DFT results

Compound	Case	Method	net spin moment inside the atomic spheres of the SiH2 at 153.81 fs [Bohr magnetons]	net spin moment inside the atomic spheres of the SiH2 at 197.81 fs [Bohr magnetons]
H/Si0.5Ge0.5(100)-(2×1) (1 H per dimer atom) + HCl (0.8 nm⁻²)	recoil ejection of SiH2 from the surface, SiH2 with 2 Si-Si bonds to the surface given 6.202 eV of translational energy straight out along the normal, its Si starting 1.84 Å under the highest atom, single run in a 1.22 nm² cell at 0 K	r²SCAN molecular dynamics	0.00	0.00